First-principles data

clean Ir(111), surface Ir atom (bonded to 9 Ir, and to C of the adsorbate; 0.1 Å above the adsorbate-free surface's top heavy atom) beside the adsorbed product of the step InMe3 → InMe2* + Me*, θ = 0.98 nm⁻² by r²SCAN+rVV10 (remark: the product may have lower forms) => shortest bond length Ir-Ir 2.71 Å, longest bond length Ir-Ir 2.78 Å, bond length Ir-C (to the adsorbate) 2.11 Å